Simulation summary

Ba2AgAu4Sb3 (P-4m2, tetragonal) was studied in DFT-r2SCAN, where its volume per atom equals 26 Å3/atom.